Calculated properties

formula & system & functional & remark & result \\
\hline
Si(100)-(2×1) with two H per dimer, one on each dimer atom & reaction Si-H* + Ru(dmpd)2 → Si-Ru(dmpd)* + Hdmpd (with further changes of bonds; Ru(dmpd)2 = bis(2,4-dimethylpentadienyl)ruthenium), lateral cell area 1.18 nm², under 10 Pa of gas & transition-state theory on r2SCAN+rVV10 & this method missed its lab check on sticking probabilities; a lower path may exist; crowded by its periodic images; other bonds change too; the saddle may be that of another motion & log10 of the net rate per site in s⁻¹ at 150 °C, ignoring competing reactions -9.5; log10 of the net rate per site in s⁻¹ at 250 °C, ignoring competing reactions -7.8; log10 of the net rate per site in s⁻¹ at 350 °C, ignoring competing reactions -6.6; log10 of the net rate per site in s⁻¹ at 450 °C, ignoring competing reactions -5.7 \\
bare TiN(100) & reaction AlHMe2 → C2H6Al* + H* (by C-H scission, on the surface's metal atoms; AlHMe2 = hydridodimethylaluminium) at a full inhibitor layer of butanethiol (bound by BuSH → C4H9S* + ½ H2; 5.6 per nm²), 1.78 nm² cell & rev-vdW-DF2//r2SCAN+rVV10 & not checked against measurements; other bonds change too; the inhibitors move aside, over an unknown barrier; the reference layer relaxed to a lower form & reaction energy from the separated reactants to the adsorbed products 1.25 eV \\
amorphous SiO$_{2}$ surface with 4.1 OH per nm², after Ru(cymene)(chd) adsorption via H transfer from O-H* to chd, giving O-Ru(cymene)(chd·H)* & reaction Ru(cymene)(chd·H)* + H2 → RuH(cymene)* + chd·H2, lateral cell area 1.45 nm², under 10 Pa of gas & transition-state theory on rev-vdW-DF2//r2SCAN+rVV10 & not checked against measurements; a higher saddle may lie on the way; a lower path may exist; a structure isn't fully relaxed; one patch of a glass that a learned potential made; the precursor's own reaction is doubtful; the slab has a lower form; with estimated vibrations & log10 of the net rate per site in s⁻¹ at 150 °C, ignoring competing reactions -12.0; log10 of the net rate per site in s⁻¹ at 250 °C, ignoring competing reactions -9.1; log10 of the net rate per site in s⁻¹ at 350 °C, ignoring competing reactions -7.2; log10 of the net rate per site in s⁻¹ at 450 °C, ignoring competing reactions -5.8 \\
amorphous HfO2 with 6.7 OH per nm² & reaction Hf(NMe2)4 → HfC8H24N4(H)* (in which the surface's O-H bond parts, with what it took from the surface in brackets; Hf(NMe2)4 = tetrakis(dimethylamido)hafnium) at a full inhibitor layer of 1-hexyne (bound by BuCCH + OH* → C6H9* + H2O; 5.0 per nm²), 1.19 nm² cell, gas at 10 Pa & transition-state theory on HSE06-D3(BJ)//r2SCAN+rVV10 & not checked against measurements; a higher saddle may lie on the way; an unconfirmed saddle; one patch of a glass that a learned potential made; the inhibitors move aside, over an unknown barrier; with estimated vibrations & Arrhenius activation energy at 250 °C, relative to the adsorbed state 2.99 eV; log10 k$_{fwd}$ (k$_{fwd}$ in s⁻¹, adsorbed reactant) at 250 °C -18.9; log10 of the site-normalised forward rate (s⁻¹) at 250 °C, reverse step neglected -30.3 \\
non-crystalline InGaZnO$_{4}$ with 6.9 surface OH groups per square nanometer & tetrakis(tert-butoxo)hafnium adsorbed, A = 2.33 nm² per cell & r2SCAN+rVV10 & includes a rearrangement of the surface; one patch of a glass that a learned potential made; the adsorbed molecule has a nearly broken bond; the slab has a lower form & closest approach of the molecule's Hf to any surface O atom 2.00 angstrom; closest approach of the molecule's O to any surface Ga atom 1.87 angstrom; closest approach of the molecule's O to any surface H atom 1.74 angstrom; maximum fractional increase in the molecule's Hf-O bond length upon adsorption 20 %; net charge of the adsorbed molecule by Bader charge analysis 0.03 e \\
clean W(110) & bis(ethylbenzene)molybdenum adsorbed on a full inhibitor layer of butanethiol (bound by BuSH → C4H9S* + ½ H2; 6.1 per nm²), A = 1.48 nm² per cell & r2SCAN+rVV10 & - & nearest-neighbour distance from the molecule's H to inhibitor C 2.63 angstrom; z-position of the precursor Mo relative to the top heavy atom of the undisturbed layer 4.0 angstrom; net charge of the adsorbed molecule by Bader charge analysis 0.01 e \\
(0001) surface of wurtzite CoO bearing 5.7 bridging OH groups per square nanometre, representing cobalt native oxide & reaction O-[C3H9Si]* + HfCl4 → O-HfCl3* + [C3H9Si]Cl at a full inhibitor layer of (dimethylamino)trimethylsilane (bound by SiMe3(NMe2) + H* → SiC3H9* + C2H7N; 2.8 per nm²), less one molecule per cell,, A = 1.40 nm² per cell & HSE06-D3(BJ)//r2SCAN+rVV10 & not checked against measurements & reaction energy from the separated reactants to the adsorbed products -2.11 eV; reaction energy including product desorption, relative to the separated reactants -1.53 eV \\
amorphous Si3N4 with 4.3 NH2 and 4.3 NH per nm², carrying the product of Ru(PhEt)(Et-chd) → Ru(PhEt)* + Et-chd & reaction Ru(PhEt)* + H2 → RuH(PhEt·H)*, A = 1.16 nm² per cell & r2SCAN+rVV10 & not checked against measurements; a lower path may exist; a spin crossing wasn't calculated; includes a rearrangement of the surface; its edge-sharing tetrahedra may be unusually reactive; one patch of a glass that a learned potential made; the precursor's own reaction is doubtful; the reference surface relaxed to a lower form; the slab has a lower form; the surface rearranged as it relaxed & activation energy from the adsorbed state 0.47 eV \\
amorphous MoO$_{3}$ surface bearing 4.1 OH groups per square nanometer, a model of the native oxide on Mo metal & reaction Ru(tmm)(CO)3 → Ru(tmm)(CO)2* + CO (Ru(tmm)(CO)3 = tricarbonyl(trimethylenemethane)ruthenium) at a full inhibitor layer of ethanol (bound by EtOH + OH* → C2H5O* + H2O; 3.4 per nm²), lateral cell area 1.46 nm², under 10 Pa of gas & transition-state theory on optB88-vdW//r2SCAN+rVV10 & not checked against measurements; from a constrained structure, not a true saddle; one patch of a glass that a learned potential made; with estimated vibrations & log10 k$_{fwd}$ (k$_{fwd}$ in s⁻¹, adsorbed reactant) at 250 °C -2.5 \\
amorphous TiO2 with 4.1 OH per nm², carrying the product of O-H* + RuCp2 → O-Ru(C5H5)* + CpH & reaction Ru(C5H5)* + H2 → RuH(C5H5)* + H* (with that H on an atom that held the fragment), 1.46 nm² cell, gas at 10 Pa & transition-state theory on r2SCAN+rVV10 & not checked against measurements; a lower path may exist; includes a rearrangement of the surface; one patch of a glass that a learned potential made & Arrhenius activation energy at 250 °C, relative to the adsorbed state 1.04 eV; log₁₀ of the Arrhenius prefactor for the surface reaction starting from the adsorbed state, in s⁻¹, at 250 °C 12.9; log10 k$_{fwd}$ (k$_{fwd}$ in s⁻¹, adsorbed reactant) at 250 °C 2.8; log10 of the site-normalised forward rate (s⁻¹) at 250 °C, reverse step neglected -4.5 \\
non-crystalline Ta$_{2}$O$_{5}$ with 4.7 surface OH groups per square nanometer & tricarbonyl(trimethylenemethane)ruthenium adsorbed on a full inhibitor layer of butylphosphonic acid (bound by BuPO3H2 + OH* → PC4H10O3* + H2O; 4.7 per nm²), less one molecule per cell,, lateral cell area 1.27 nm², under 10 Pa of gas & transition-state theory on rev-vdW-DF2//r2SCAN+rVV10 & not checked against measurements; one patch of a glass that a learned potential made; the reference layer relaxed to a lower form; the slab has a lower form; with estimated vibrations & log10 of the equilibrium fractional coverage of the molecular (non-dissociated) precursor state at 250 °C, ignoring its reactions -8.9 \\
clean Co(0001) & bis(ethylcyclopentadienyl)ruthenium adsorbed on a full inhibitor layer of butylphosphonic acid (bound by BuPO3H2 → PC4H10O3* + ½ H2; 5.4 per nm²), less one molecule per cell,, A = 1.47 nm² per cell & transition-state theory on r2SCAN+rVV10 & not checked against measurements; with estimated vibrations & log10 k$_{des}$ (k$_{des}$ in s⁻¹) for desorption of the intact molecule at 150 °C 12.4 \\
clean Ru(0001) & reaction Hf(MeCp)2Me(OMe) → C14H19HfO* + H* (by C-H scission; Hf(MeCp)2Me(OMe) = methoxo(methyl)bis(methylcyclopentadienyl)hafnium), A = 1.01 nm² per cell & optB88-vdW//r2SCAN+rVV10 & r2SCAN+rVV10 missed its lab check on barriers; crowded by its periodic images; other bonds change too & transition-state energy referenced to the reactants at infinite separation -1.58 eV \\
non-crystalline Al$_{2}$O$_{3}$ with 7.2 surface OH groups per square nanometer & MoCl5 adsorbed on a full inhibitor layer of butyltrihydroxysilane (bound by Si(nBu)(OH)3 + OH* → SiC4H11O3* + H2O; 3.6 per nm²), A = 1.11 nm² per cell & rev-vdW-DF2//r2SCAN+rVV10 & not checked against measurements; one patch of a glass that a learned potential made; the slab has a lower form & molecular adsorption energy (negative if bound) -0.43 eV \\
hydroxylated w-ZnO(0001) with 5.6 bridging OH nm⁻² & reaction HfCl4 → HfCl3* + Cl* at a full inhibitor layer of butanethiol (bound by BuSH + OH* → C4H9S* + H2O; 5.5 per nm²), A = 1.44 nm² per cell & r2SCAN+rVV10 & an unconfirmed saddle; other bonds change too; the polar slab has an unscreened field & Hf–O distance of the forming or breaking bond in the activated complex 2.76 angstrom; Cl–Zn distance of the forming or breaking bond in the activated complex 2.36 angstrom; Hf–Cl distance of the forming or breaking bond in the activated complex 2.57 angstrom; O–Zn distance of the forming or breaking bond in the activated complex 1.92 angstrom \\
bare Cu(111) & reaction Ru(PhEt)(Et-chd) → Ru(Et-chd)* + PhEt* (Ru(PhEt)(Et-chd) = (1-ethyl-1,4-cyclohexadiene)(ethylbenzene)ruthenium) at a full inhibitor layer of acetylacetone (enol) (bound by Hacac → C5H7O2* + ½ H2; 2.7 per nm²), less one molecule per cell,, 1.48 nm² cell & optB88-vdW//r2SCAN+rVV10 & not checked against measurements; from a constrained structure, not a true saddle; the inhibitors move aside, over an unknown barrier & transition-state energy referenced to the reactants at infinite separation -0.98 eV; activation energy from the adsorbed state 0.40 eV; ΔE$_{TS}$, inhibited minus uninhibited surface, each at its best site -0.65 eV \\